Calculated properties

| compound | symmetry | system | functional | remark | density of states within about 0.4 eV of the Fermi level [states/eV per atom] |
|---|---|---|---|---|---|
| Al1 Cu1 Ti2 | Pmmm | neutral Ti antisite on the Cu site, 32-site supercell | PBE | - | 1.009 |
| C4 Nb3 Ta2 Ti3 | P3m1 | - | MS2 | doubtful: the average over energy may be far from the value at the Fermi level itself, and can even change the other way | 0.665 |
| cubic Laves phase NbCr<sub>2</sub> | - | Mo substituting for Nb, 1 of 8 replaced | PBEsol | doubtful | 1.082 |
| Pt | - | neutral Pt vacancy, 27-site supercell | PBEsol | - | 1.439 |
| C1 Ge4 Si3 | P3m1 | neutral Si vacancy (site 1 of 3), 32-site supercell | GFN1-xTB (tight binding) | - | 0.205 |
| Hf1 Si2 Ti1 | Pmc2<sub>1</sub> | - | r2SCAN | doubtful: the average over energy may be far from the value at the Fermi level itself, and can even change the other way | 0.334 |
| Mo2 Nb1 Se8 W1 | P-6m2 | neutral W antisite on the Mo site, 36-site supercell | r2SCAN+rVV10 | - | 0.226 |
| Re1 S5 Se1 W2 | - | 2D sheet | PBEsol | doubtful | 0.391 |